Computed values

Compound, Space group, Theory, Computed band gap [eV], experimental value
rhombohedral Ir2Y4Zn, No. 166, r²SCAN, 0.00, -
rhombohedral BaC2O6Rb2, No. 166, HSE, 5.35, -
triclinic Cu2Mo3Se4, No. 2, HSE, 0.00, -
orthorhombic S4Sr2U, No. 55, HSE, 2.48, -
monoclinic AgAuBa2Zn, No. 11, r²SCAN, 0.00, -
orthorhombic C6H4CdN2O4S3, No. 19, r2SCAN+rVV10, 3.13, -
monoclinic Br6K2NaSc, No. 14, HSE, 4.78, -
orthorhombic PtSSi, No. 29, HSE, 1.79, -
rhombohedral GaSe2Y, No. 166, r2SCAN+rVV10, 0.59, -
trigonal BaCl6V2, No. 162, HSE, 4.14, -
monoclinic InMg6Zn5, No. 10, r²SCAN, 0.00, -
Hf2Ni3PdAl2, P-4m2, r²SCAN, 0.00, -
cubic SrHfO3, Pm-3m, HSE, 5.36, band gap = 6.1 eV (cubic perovskite)
Cs2BeO2, P21/c, r²SCAN, 3.34, -
haradaite (O7Si2SrV), -, HSE, 4.50, -
rhombohedral INPa, No. 166, HSE, 0.75, -
GeOF2, P21, HSE, 6.32, -
orthorhombic Bi2O5Ti, No. 36, GW (G0W0@r2SCAN), 4.27, -
monoclinic BiO6PdSr2, No. 14, HSE, 0.00, -
monoclinic CaCrO6Si2, No. 15, r2SCAN+U, 1.63, -
monoclinic BrCl2Ir, No. 8, HSE, 3.06, -
trigonal Ce2O6Pu, No. 164, r²SCAN, 0.89, -
ZrNiAuIn, F-43m, r²SCAN, 0.00, -
monoclinic SrYb2(PO4)2·2H2O, No. 12, HSE, 1.74, -